According to ωB97X-D3(BJ), the reactant complex of the gas-phase abstraction Pt(MeCp)(CH3)3 + Br → Pt(MeCp)(CH2)(CH3)2 + HBr (doublet) has a C-H distance (bond that the reaction breaks) of 1.10 Å, a C-H Mayer bond order (bond that the reaction breaks) of 0.95, a Br-H distance (bond that the reaction forms) of 2.99 Å and a Br-H Mayer bond order (bond that the reaction forms) of 0.00.

According to ωB97X-D3(BJ), the gas-phase abstraction Ni(dmap)2 + CH3 → Ni(CH3N(CH3)CH2C(CH3)O)(dmap) + CH4 (dmap: 1-dimethylamino-2-propoxide) has a C-H distance (reacting bond in the first reactant) of 1.12 Å, a C-H Mayer bond order (reacting bond in the first reactant) of 0.91, a Hirshfeld charge on the Ni in the first reactant of 0.17 e and a Hirshfeld charge on the C at the reaction site in the first reactant of 0.00 e.

According to ωB97X-D3(BJ), the reactant complex of the gas-phase abstraction Ru(MeCp)2 + O → Ru(cyclo[C(CH2)CHCHCHCH])(MeCp) + OH (triplet state) has a C-H distance (bond that the reaction breaks) of 1.10 Å, a C-H Mayer bond order (bond that the reaction breaks) of 0.95, a O-H distance (bond that the reaction forms) of 2.62 Å and a O-H Mayer bond order (bond that the reaction forms) of 0.02.

According to ωB97X-D3(BJ), the abstraction by Br in the gas phase, Al(CH₃CH(CH₃)O)(CH₃)₂ + Br → Al(CH₃CH(CH₂)O)(CH₃)₂ + HBr has a C-H distance (reacting bond in the first reactant) of 1.10 Å, a C-H Mayer bond order (reacting bond in the first reactant) of 0.97, a Hirshfeld charge on the Al in the first reactant of 0.61 e and a Hirshfeld charge on the C at the reaction site in the first reactant of -0.12 e.